{"formula": "Cu3 Ge2 Nb2 O12", "sg": "Pn-3, cubic", "xc": "r2SCANh", "remark": "the magnetic order is undecided", "largest atom-resolved magnetic moment [μ_B]": 0.72, "μ_0M_s [T]": 0.00, "energy by which FM order is favored over the best competing order [meV per magnetic atom]": 0.0}
{"formula": "V5O6", "sg": "C2/c", "xc": "HSE06", "largest atom-resolved magnetic moment [μ_B]": 2.08, "μ_0M_s [T]": 0.00, "energy by which FM order is favored over the best competing order [meV per magnetic atom]": -207}
{"formula": "Ga1 Pt1 Ti1", "sg": "P6_3/mmc, hexagonal", "xc": "r2SCAN", "largest atom-resolved magnetic moment [μ_B]": 0.42, "μ_0M_s [T]": 0.00, "modulus of the electron spin polarization P(E_F) [%]": 0.00, "energy by which FM order is favored over the best competing order [meV per magnetic atom]": -5}
{"formula": "Hg1 Mn3 O7", "sg": "P-1, triclinic", "xc": "r2SCAN+U", "remark": "the magnetic order is undecided", "largest atom-resolved magnetic moment [μ_B]": 2.64, "μ_0M_s [T]": 0.79, "energy by which FM order is favored over the best competing order [meV per magnetic atom]": 0.0}